First-principles data

## In3AlN4 in P3m1
RPBE results
calculated band gap: 0.19 eV

## hexagonal CsMgI3 in P63/mmc
HSE06 results
calculated band gap: 4.17 eV
experiment: band gap = 4.8 eV (CsNiCl3 type, approximate value)